Simulation summary

GGA-PBEsol run on O interstitial at an asymmetric CSL boundary in bcc Mo, Σ = 17, θ = 61.9°, boundary planes (1 -5 5)/(-7 -1 1), site ranked 1 of 60 from the most stable by a learned potential, 0.71 solute atoms per nm² (remark: not checked against measurements; the solute changed the boundary's structure) finished: segregation energy from its most stable site in bulk Mo (negative if bound) = -2.41 eV